Simulation summary

Compound & Space group & Case & Method & Remark & Result \\
\hline
wurtzite AlN & - & boron at the aluminum position complexed with a nitrogen vacancy defect, charge 0, spin 1/2, about Cs symmetry, nucleus: Al with 3 N at 1.90 to 1.92 Å, 3.34 Å from the atom with the most spin, mean of 2 alike & HSE06 & the isotropic part lacks core polarization & isotropic ²⁷Al HFCC 4.69 MHz; ²⁷Al dipolar hyperfine coupling b (A$_{∥}$ = a$_{iso}$ + 2b) 2.90 MHz \\
Cl loss from AlCl3* to give AlCl2* and Cl* on the Al-terminated (110) facet of Al3Ti already carrying 17.1 Al adatoms per nm² & - & 1.4 nm² surface supercell & harmonic transition-state theory on optB88-vdW//rev-vdW-DF2 & the same calculation in rev-vdW-DF2 missed its lab check on clean surfaces' barriers; the surface itself rearranges; may be too fast, as any rise to the separated fragments isn't counted & log10 of the rate constant of the forward reaction in s⁻¹ at 200 °C 10.5; log10 of the rate constant of the forward reaction in s⁻¹ at 300 °C 10.9; log10 of the rate constant of the forward reaction in s⁻¹ at 400 °C 11.2 \\
(001) face of monoclinic HfO$_{2}$, reconstructed while bare and then modified by replacing O with 2 F at 11.4 per nm² & - & recoil ejection of HfF from the surface, kick along the outward normal to the group HfF as a whole with ligands that it shared with its neighbours, which has 3 Hf-O, 3 Hf-F and 1 F-Hf bonds to the surface and whose Hf lies 1.41 Å below the highest atom, 1.06 nm² cell at 0 K, one trajectory after a recoil of 22.13 eV, the departing fragment being the kicked atoms with any ligands that hung on them, less any that have broken away & r2SCAN molecular dynamics & may be off, as the trajectory didn't conserve energy well & kinetic energy associated with the fragment's normal velocity at 117.57 fs 4.01 eV; kinetic energy associated with the fragment's normal velocity at 142.71 fs 4.24 eV; kinetic energy associated with the fragment's normal velocity at 169.12 fs 2.45 eV; kinetic energy associated with the fragment's normal velocity at 202.34 fs 2.26 eV; kinetic energy associated with the fragment's normal velocity at 242 fs 2.03 eV; kinetic energy associated with the fragment's normal velocity at 278.97 fs 1.62 eV \\
rutile (TiO$_{2}$) & - & tantalum at the titanium position, charge 0, spin 1/2, about C2v symmetry, nucleus: Ti with 6 O at 2.00 to 2.03 Å, with the most spin & HSE06 & hardly checked against measurements for such a metal; the defect's images may have set the spin's place; the orbital term is left out, and may be large & ⁴⁷Ti anisotropic hyperfine coupling b (A∥ = a + 2b) 13.0 MHz \\
Si(111), with one OH on each top Si atom & - & surface Si atom (bonded to 3 Si, and to O of the adsorbate; 2.4 Å below the adsorbate-free surface's top heavy atom) beside reacted MoO2Cl2 (split into Cl2MoO (on O) and O (on Si)), coverage 0.87 per nm² & r2SCAN on r2SCAN+rVV10 geometries & an idealized termination; other products may be lower & ground-state Bader charge of Si 0.61 e; Q$_{Bader}$ of Si (final state, incl. core-hole charge) -0.51 e \\
rutile SnO$_{2}$ & - & zinc at the tin position complexed with an oxygen vacancy defect, in its lowest form at each charge & HSEsol & not checked against measurements & lowest principal elastic dipole moment at charge +2 and E$_{F}$ = E$_{v}$ (positive sign: defect expands the lattice) -8.5 eV; second-largest principal value of the elastic dipole tensor P$_{ij}$ at q = +2 with the Fermi level at the valence band edge (positive sign for expansion) 9.6 eV; largest eigenvalue of the defect force-dipole tensor at charge +2, with the Fermi level at the valence band edge (positive when the defect expands the lattice) 10.7 eV \\
bare Ir(111) & - & Br atom (bonded to Ti) of intact adsorbed TiBr4, coverage 0.98 per nm² & r2SCAN ΔSCF on r2SCAN+rVV10 geometries & its lab check passed, but had no case like this & Br 3d5/2 core-level binding energy (CLBE, Fermi-level reference, aligned to one measured peak) 68.08 eV \\
In-Ga-Zn oxide (amorphous, 1:2:1 metal atomic ratio) & - & O atom (bonded to 2 In and 2 Ga; 2.81 Å from the defect) at interstitial H (charge -1; as H on metal; nearest metals In at 1.7 Å, Ga at 1.8 Å, Ga at 2.5 Å, Zn at 3.1 Å and Ga at 3.4 Å) & LAK on r2SCAN geometries & such values missed their lab check; a learned potential made the glass; usually not the lowest form at this charge; includes a lasting rearrangement of the glass & ¹⁷O quadrupolar coupling constant C_Q -1.68 MHz \\
reaction of CH$_{3}$C(O)OOH with SiF$_{3}$(SiF$_{3}$) in water to give CH$_{3}$COOH and SiF$_{3}$(OSiF$_{3}$) & - & undissociated molecules at 1 mol/L in pure water, no explicit solvent & ωB97M-V/SMD//B3LYP-D4 & checked against only a few measurements & reaction free energy at 25 °C -585.9 kJ mol⁻¹; E$_{el}$(products) − E$_{el}$(reactants) -593.3 kJ mol⁻¹ \\
Si–O bond cleavage in SiF$_{3}$-OSi(OH)$_{3}$ (a cluster model of SiO$_{2}$) by H$_{3}$PO$_{4}$ in aqueous solution & - & 1 further explicit water, etchant at 1 mol/L, associative path & LC-ωPBE-D3(BJ)/SMD//B3LYP-D4 & this method missed its lab check; in ωB97M-V/SMD it lies below a neighboring minimum, so is no barrier from that side & Gibbs energy ΔG of transition state 3 (hydrogen transfer step) with respect to infinitely separated reactants at 25 °C 23.6 kJ mol⁻¹ \\
Sc in place of Al at the metastable CSL interface of Al$_{3}$Sc (111) and N-terminated wurtzite (B4) AlN (000$\bar{1}$) & - & one antisite atom per 1.16 nm², matched at 4:13 surface cells, rotated by 13.9°, AlN strained by 3.2% and 3.2% & PBEsol & the same calculation in r2SCAN missed its lab check; an idealized interface, with no sites tried inside the AlN; the clean interface may be only metastable; the fracture surfaces are metastable; the conductor would break within itself first; includes a transfer of charge that parted faces wouldn't have & Rice–Wang ΔW$_{sep}$ per antisite atom, antisite on the AlN fracture surface (negative = embrittling) -4.82 eV \\
Si-site Mn substitution at the coincidence interface joining tetragonal MoSi$_{2}$(110) to O-terminated α-quartz-type SiO$_{2}$(0001) & - & one solute atom per 1.59 nm², matched at 9:7 surface cells, rotated by 19°, SiO2 strained by 4.4% and 4% & r2SCAN & not checked against measurements; an idealized interface, with no sites tried inside the SiO2; the partner has distorted & minimum segregation energy over all sites, relative to a substitutional site in bulk MoSi$_{2}$ (negative if bound) -1.21 eV \\
HfSiO$_{4}$ in the amorphous state & - & reaction Si-O + CH3OH → Si-OCH3 + H-O of one molecule with one Si-O bond, at one 1.63 Å bond picked as typical, with the attacked Si bonded to 4 O, and the leaving O to 1 Si and 1 Hf at an angle of 137° to the bond & rev-vdW-DF2 on r2SCAN+rVV10 geometries & the same calculation in r2SCAN+rVV10 missed its lab check on reaction energies; a learned potential made the glass; other bonds change too; the search is unsure in glasses with a metal; the attacked bond doesn't fully break & net reaction energy E$_{rxn}$ (reference: molecule in vacuum and empty glass matrix, negative values favorable) 1.00 eV \\
the reaction CH2N(CH2)CH2CH2N* → CH2CH2N(CH2)CH2* + N* on Al-terminated Ni2Al3(10-11) & - & - & harmonic transition-state theory on optB88-vdW//rev-vdW-DF2 & the same calculation in rev-vdW-DF2 missed its lab check on barriers & log10 of the rate constant of the forward reaction in s⁻¹ at 200 °C 0.9; log10 of the rate constant of the forward reaction in s⁻¹ at 300 °C 3.1; log10 of the rate constant of the forward reaction in s⁻¹ at 400 °C 4.7; log10 of the reverse rate constant in s⁻¹ at 300 °C, per site at unit coverages -4.7 \\
OH/4H-SiC(0001) (1 ML, Si on-top sites) & - & band of the Si-O stretch of OH bonded to Si (mixed with the rock of CH3 bonded to Si; 2 modes per cell) at the reacting site after the step O-H* + SiMe3(NMe2) → O-SiMe3* + HNMe2, 1.0 nm² cell & rev-vdW-DF2 & not checked against measurements; an idealized termination; the product may have lower forms & IR intensity per cell from the dynamic dipole normal to the surface 20 km/mol \\
an extra H atom in amorphous W4N & - & in one cell, at the most stable site, with nearby atoms W 1.89, W 1.90, W 1.94 Å away, without zero-point energy & RPBE on rescaled r2SCAN geometries & not checked against measurements; a learned potential made the glass & solution energy per atom at the most stable site relative to H$_{2}$ gas -0.01 eV \\
acetylacetone (enol) adsorbed on α-cristobalite SiO2(101) with 4.9 NH2 per nm² & - & coverage 0.61 per nm², intact & RPBE-D3//r2SCAN+rVV10 & not checked against measurements; the surface is metastable, as it has a lower form & electronic adsorption energy ΔE$_{ads}$, exothermic negative -0.63 eV \\
gas-phase reaction CoCp2 + Si(NH2)4 → Co(NH2)Cp + Si(NH2)3(cyclo[CHCHCHCHCH]) & - & second reactant: a molecular model of an amino group; surface modeled: silicon nitride & PBE0-D3(BJ)//ωB97X-D3(BJ) & not checked against measurements; the saddle lies below the separated products; another of the model's groups binds in the highest saddle, which may lie too low & activation enthalpy ΔH‡ at 298 K (quartet pathway, relative to isolated reactants) 106.1 kJ mol⁻¹ \\
the reaction Ni(CO)* → Ni* + CO* on Ni-terminated δ-Ni2Si(100) (axes b < a < c) precovered with 15.3 Si per nm² & - & 1.05 nm² cell & rev-vdW-DF2 & this method missed its lab check on clean surfaces' barriers; the barrier may be far too high, as the path may not begin at the reactant's lowest pose & barrier height from the adsorbed reactant to the transition state 0.88 eV; TS energy shift, covered minus clean surface, gas-referenced 0.43 eV \\
an O vacancy holding one H in amorphous In-Nb oxide (In:Nb = 5:1) & - & - & HSE06 (relaxed in HSE06) & a learned potential made the glass; not checked against measurements & σ of the lowest single-hop energy barrier over sites, metal-bound H → hydroxyl, charge +1 0.85 eV; std. dev. of the lowest single-hop energy barrier over sites, H migration among metal sites, charge state +1 0.65 eV \\
the reaction Al(CH3)* → Al* + CH3* on Al-terminated Al3Ta(110) precovered with 17.2 Al per nm² & - & 1.4 nm² cell & RPBE//rev-vdW-DF2 & this method puts whole depositions too far uphill; the surface itself rearranges & reaction energy at infinite separation of the adsorbed species 0.63 eV \\
ZrO$_{2}$(001) (monoclinic, hydroxylated, 7.5 bridging OH/nm²) & - & band of the O-H stretch of hydrogen-bonded OH bonded to two Zr (2 modes per cell) at the reacting site before the step O-H* + HfCl4 → O-HfCl3* + HCl, 1.1 nm² cell & PBEsol & - & average length of the stretching bonds 0.994 Å \\
zinc-blende GaAs & - & silicon at the arsenic position complexed with an arsenic vacancy defect, charge -1, spin 1/2, about C1 symmetry, nucleus: As with 4 Ga at 2.45 to 2.49 Å, 2.49 Å from the atom with the most spin & HSE06 & this charge is never the stable one & ⁷⁵As nuclear quadrupole coupling constant 23.3 MHz; EFG asymmetry parameter η 0.62; net unpaired spin inside the atomic Voronoi polyhedron 0.059 electrons; local s-channel spin population (PAW-sphere projection) 0.006 electrons; spin-up minus spin-down p occupation in the atom's PAW sphere 0.023 electrons; N$_{d}$↑ − N$_{d}$↓ in the atom's PAW sphere 0.002 electrons \\
reaction AlH3(N(CH3)3)* → AlH3* + N(CH3)3* on Ru(0001) precovered with 1.3 hfac per nm² & - & 1.59 nm² cell, hfac: hexafluoroacetylacetonate & RPBE//rev-vdW-DF2 & it may split as it lands & barrier height from the adsorbed reactant to the transition state 2.03 eV \\
substitutional Nb on the Si site 4.5 Å below the Mo/Si-terminated (110) surface of tetragonal MoSi$_{2}$ & - & - & r2SCAN+rVV10 on rescaled rev-vdW-DF2 geometries & the same calculation in rev-vdW-DF2 missed its lab check on pure metals & ΔE$_{sub}$ (Nb from Nb(s), Si to Si(s)) 2.40 eV \\
Nb$_{2}$N & P$\bar{3}$1m & hafnium at the niobium position & optB86b-vdW on r2SCAN geometries & not checked against measurements & defect formation energy of dissolved Hf, chemical potentials fixed by bulk Hf and bulk Nb -0.58 eV \\
gaseous SiCl2(NHtBu) & - & name: (tert-butylamido)dichlorosilicon & CCSD(T)//ωB97X-D3(BJ) & not checked against measurements & IP_vert 7.92 eV; AIE 6.61 eV; vertical electron affinity EA_v 1.19 eV; EA_ad 2.26 eV; VDE of the anion 3.23 eV \\
gas-phase dissociative ionization e⁻ + SbH2(OSiMe3) → SbH(OSiMe3) + H⁺ + 2 e⁻ & - & - & PBE0-D3(BJ)//ωB97X-D3(BJ) & not checked against measurements & thermochemical threshold at 0 K 16.25 eV \\
Ge–O bond cleavage in Ge(SiH$_{3}$)$_{3}$-OH (a cluster model of SiGe) by HCl in aqueous solution & - & 3 further explicit waters, etchant at 1 mol/L, its parts already together, associative path & ωB97M-V/SMD//B3LYP-D4 & this method missed its lab check & gas-phase electronic energy component of the Gibbs free energy of activation at 25 °C -69.7 kJ mol⁻¹; continuum solvation term of the activation Gibbs energy ΔG‡ at 25 °C 27.6 kJ mol⁻¹; contribution of the zero-point energy change to the free energy of activation at 25 °C 9.6 kJ mol⁻¹; finite-temperature enthalpy correction to the Gibbs free energy barrier (without ZPVE) at 25 °C 3.6 kJ mol⁻¹; entropic barrier −TΔS‡ at 25 °C 46.3 kJ mol⁻¹ \\
CH$_{3}$CO/NiAl(100) (Al-terminated) & - & - & r2SCAN+rVV10//rev-vdW-DF2 & the same calculation in rev-vdW-DF2 missed its lab check & formation energy taking CH$_{4}$(g), H$_{2}$O(g) and H$_{2}$(g) as reference states 0.50 eV \\
the gas-phase insertion MoH2(EtCp)2 + SiH2 → MoH(EtCp)2(SiH3) & - & - & PBE0-D3(BJ)//ωB97X-D3(BJ) & the same calculation in ωB97M-V missed its lab check on transition metals' reaction enthalpies & ΔH$_{rxn}$ at 298 K -288.2 kJ mol⁻¹ \\
an As dangling bond (backed by one As, one Ga and one In) with added SH near the interface of Al2O3 on As-terminated In0.5Ga0.5As(001) & - & 0.9 Å into the In0.5Ga0.5As from interface 1, the upper As-terminated (001) face of In0.5Ga0.5As against Al2O3 & r2SCAN & one site in one model; the carrier is trapped on other atoms nearby; the site was built around H, so may be tight; a lower structure may be missing; the passivant also bonds to other atoms; not checked against measurements & binding energy (positive if bound) relative to a free SH radical, charge 0 before and after 2.24 eV \\